Calculated properties

compound  symmetry  method  remark  energy of mixing ΔE_mix (reference states: Cd2SnO4 and Zn2SnO4, both in space group Pbam) [meV per atom]
monoclinic Zn3CdSn2O8 (zinc cadmium tin oxide)  Pm  MACE-MPA-0 (machine-learned potential)  doubtful: the cell and its end members may not have kept one structure  33.95